Computed values

| Crystal | Theory | Minimum bond length from adsorbed-species aluminum to surface cobalt [Å] | d_min(Al_ads-Al_surf) [Å] | Minimum bond length from adsorbed-species carbon to surface cobalt [Å] | Minimum bond length from adsorbed-species carbon to surface aluminum [Å] | Minimum bond length from adsorbed-species hydrogen to surface cobalt [Å] | Intramolecular Al–C bond length of the adsorbed species [Å] |
|---|---|---|---|---|---|---|---|
| AlHCp adsorbed on Al/Co-terminated CoAl(110) | rev-vdW-DF2 | 2.30 | 2.53 | 2.07 | 2.51 | 1.54 | 2.08 |